DFT results

crystal & system & theory & remark & result \\
\hline
SiO2(101) (α-cristobalite) with a trimethylsilyl (TMS) coverage of 2.4 nm⁻², bound through O, and an OH coverage of 2.4 nm⁻² & etch step (*O)Si(CH3)3 + SF4(g) → (*O)SiF(CH3)2 + CH3(SF3)(g) (SF4 replacing CH3), 1.63 nm² surface cell & ωB97M-V//r²SCAN+rVV10 & r2SCAN+rVV10 missed its lab check on barriers; a lower path may exist & barrier height measured from the adsorbed state 2.33 eV; energy of the TS referenced to the separated reactants 2.00 eV; reverse barrier height referenced to the adsorbed products 4.55 eV; overall barrier height with desorption, max(Ej − Ei) for state j after state i 2.33 eV \\
Si(100)-(2×1), with one NH2 and one H on each dimer, and every NH2 on the same side of the row & reaction N-H* + BCl3 → N-BCl2* + HCl (first ligand exchange), 1.18 nm² cell & HSE06-D3(BJ)//r²SCAN+rVV10 & r2SCAN+rVV10 missed its lab check on barriers & intrinsic activation energy (adsorbed state to transition state) 0.38 eV; E(TS) − E(separated reactants) -1.24 eV; reverse barrier (from an intermediate) 0.40 eV; overall kinetic barrier (largest E_later − E_earlier over all pairs of states, counting desorption) 0.94 eV \\